Calculated properties

Formula; Space group; Case; Functional; Remark; Result; measured
Na2CdSiSe4(100) slab; I-4; t_film = 13.4 Å; HSEsol; -; IP 6.27 eV; -
TiIrSi; P31m; neutral Si vacancy (next to 6 Ir and 3 Ti), 27-atom cell, from the pure elements; DFT (r2SCAN); -; defect formation enthalpy ΔHf 2.43 eV; -
Ta2NbIr; P42/mmc; -; r²SCAN+D3(BJ); -; density of electronic states g(E) within roughly 0.4 eV on either side of the Fermi level 0.566 states/eV per atom; -
Mn2Fe3Co2Ni3; Pm; neutral cobalt vacancy (next to 2 Co, 4 Fe, 4 Mn and 2 Ni), 30-atom cell, chemical potentials of the pure elements; PET-OMat-S (machine-learned potential); -; defect formation enthalpy ΔHf 1.71 eV; -
BaMgAsH(100) slab; P4/nmm; t_film = 11.0 Å; hybrid DFT (HSE06); -; EA 2.11 eV; -
ordered Hf0.5Zr0.5OSe; Pmm2; neutral hafnium-on-zirconium antisite, 24 atoms per supercell; DFT (PBEsol); -; "average outward movement of the atoms coordinating the defect site -0.009 angstrom; max. displacement of host atoms 0.039 angstrom"; -
ordered Ta0.1Nb0.9(101) slab; P4/mmm; t_film = 9.6 Å; MACE-MPA-0 (machine-learned potential); -; surface energy γ 2.26 J/m2; -
Nb2FeNiSn2; I-42d; -; MACE-MPA-0 (machine-learned potential); -; volume 17.7 Å^3/atom; -
Rb2RuI6(111) slab; Fm-3m; t_film = 12.7 Å; DFT (r2SCAN); doubtful: the run may have ended in a false, metastable or unconverged electronic or spin state; calculated band gap 0.00 eV; -
ordered Zr0.5Ti0.5Fe; P4/mmm; neutral zirconium vacancy, 32-atom cell, chemical potentials of the pure elements; PET-OMat-S (machine-learned potential); -; defect formation enthalpy ΔHf 2.79 eV; -
GaSn2As; I-42d; -; DFT (PBEsol); -; "speed of sound (shear waves, polycrystal) 2.159 km/s; Debye temperature ΘD from the average sound velocity 233.4 K"; -
ordered In0.5Ga0.5Sb; Pmc21; -; hybrid DFT (HSE06); -; calculated minimum direct band gap 0.375 eV; In0.5Ga0.5Sb (alloy, F-43m): band gap 0.34 eV
K2TlCl3; Immm; -; DFT (PBEsol); -; E_f -1.66 eV/atom; -
ZnGaAsS; R3m; -; hybrid DFT (HSE06); -; "unit-cell edge length a 3.941 angstrom; unit cell dimension c 19.25 angstrom; D_calc 4.658 g/cm³; ⟨dNN⟩ 2.383 angstrom; shortest interatomic distance d_min 2.350 angstrom"; -
LiVSe2(11-20) slab; R3m; t_film = 6.7 Å; SCAN+rVV10; doubtful: it includes the strain energy of another functional's geometry; surface energy γ 0.94 J/m2; -
ZrCoC; P-62m; -; hybrid DFT (HSE06); -; net magnetic moment μ 0.52 μB per atom; -